First-principles data

uncovered (0001) face of ruthenium, surface Ru atom (bonded to 9 Ru, and to 2 C and Cr of the adsorbate; 0.2 Å above the adsorbate-free surface's top heavy atom; one of 3 alike) beside intact adsorbed Cr(CO)6, coverage 0.99 per nm²
functional: r2SCAN+rVV10
remark: at best metastable, as a reacted form is lower
shortest Ru-Ru bond distance: 2.69 Å
largest bonded Ru–Ru distance: 2.79 Å
shortest Ru–C bond length to the adsorbate: 2.21 Å
d_max(Ru–C) to the adsorbate: 2.23 Å
bond length between surface Ru and adsorbate Cr: 2.77 Å